Simulation summary

Calculations on SiTi (Cmcm) with HSE06 yield a DOS within ~0.4 eV of E$_F$ of 0.325 states/eV per atom.
When Pt (Fm-3m) is measured, the mean surface energy is 2.28 J/m² (at the melting point). With SevenNet-l3i5 (machine-learned potential), we obtain for the fcc Pt (110) surface (9.7 Å thick film) a surface energy γ of 1.49 J/m^2.
With r²SCAN, we obtain for the AuCaLaPd (110) surface (F-43m) (12.7 Å thick film) (remark: doubtful) a DOS within ~0.2 eV of E$_F$ of 0.728 states/eV per atom.
With HSE06, we obtain for the (101) surface of Mg2Au3Bi (P4/mmm) (6.3 Å film) a vacuum work function of 3.71 eV.
With vdW-DF3-opt1, we obtain for the Pd$_2$ScY (110) surface (Fm-3m) (9.5 Å thick film) a DOS within ~0.2 eV of E$_F$ of 0.734 states/eV per atom.
Calculations on a neutral vacancy on the Sb sublattice (V$_\text{Sb}$) in Li$_2$NaSb (Fm-3m) (32-atom supercell) with PBEsol+D3(BJ) (remark: doubtful: the moment doesn't fit the electron count, so bands are partly filled on this k-mesh) yield a total spin moment m$_s$ of the cell of 0.556 μB and a maximum atom-resolved spin moment of 0.042 μB.
With PBEsol, we obtain for the AsLaORh (100) surface (P4/nmm) (6.1 Å thick film) a DOS within ~0.2 eV of E$_F$ of 0.488 states/eV per atom.
Calculations on a (10-10) surface slab of BaO (around 8 angstroms thick, outermost barium swapped out for strontium) with r²SCAN yield a theoretical smallest valence-to-conduction band gap at the same k-point of 2.325 eV.